Simulation summary

rev-vdW-DF2//r2SCAN+rVV10 predicts that initially unpassivated, dimerized silicon (100) in the buckled p(2×2) structure, after taking up 0.8 HCl per nm² by adsorption (1.18 nm² surface cell) (remark: r2SCAN+rVV10 missed its lab check on level shifts) has a shift of the vacuum level from the unmodified surface (against the potential deep in the slab) of 0.09 eV. HSE06//r2SCAN+rVV10 predicts that the clean monoclinic HfO2(-111) surface after O-to-S exchange at 6.9 sites per nm² (1.31 nm² surface cell) (remark: a rebuilt layer, which a real surface needn't reach) has a shift of the vacuum level from the unmodified surface (against the potential deep in the slab) of 1.02 eV.